Calculated properties

[r²SCAN] zinc blende indium phosphide in F-43m, P self-interstitial (P_i), charge +3, Td symmetry, atom: the defect's P, with 4 P as neighbours (remark: further local modes may be missing; may depend on the cell's size and k-points): largest principal self-force constant with all other atoms frozen = 6.88 eV/Å², on-site IFC (intermediate axis, other atoms fixed) = 6.73 eV/Å², lowest eigenvalue of the single-atom Hessian (all other atoms frozen) = 6.69 eV/Å²
[r2SCAN+rVV10] a shorted capacitor of polar (Pca21) Hf0.5Zr0.5O2 (001) between Mo(110) electrodes, 8 cation planes thick, ordered alloy, bcc Mo strained to fit the film, single domain, polarization counted from cubic fluorite, with In in place of all the outermost cations and 1/2 O removed for each outermost cation at its top interface, polarized toward the top interface, planes counted from the interface that the polarization points away from (remark: not checked against measurements; an interface reacted): mean Bader charge per cation in cation plane 1 = 2.46 e, mean Bader charge per cation in cation plane 2 = 2.67 e, mean Bader charge per cation in cation plane 3 = 2.67 e, mean Bader charge per cation in cation plane 4 = 2.67 e, mean Bader charge per cation in cation plane 5 = 2.67 e, mean Bader charge per cation in cation plane 6 = 2.67 e
[rev-vdW-DF2] CH3 adsorbate on gamma-TiAl(110) (Al termination) precovered with Cl at 8.8 nm⁻², 1.37 nm² cell (remark: the surface itself rearranges; the layer has a lower arrangement that the search missed; the search may have missed a lower arrangement of the layer; may include a further rebuilding of the surface; the layer is metastable): minimum adsorbate–surface C–Al distance = 1.96 Å, carbon–hydrogen bond length in the adsorbate = 1.10 Å
[RPBE//r2SCAN+rVV10] bare h-La2O3(0001) slab, reaction La* + 3 HCl(g) + 2 pyridine(g) → La vacancy holding 3 H + LaCl3(py)2(g) (py = pyridine) at a top La atom (originally bonded to 6 O), 1.20 nm² cell (remark: not checked against measurements): overall ΔE per removed atom = -3.41 eV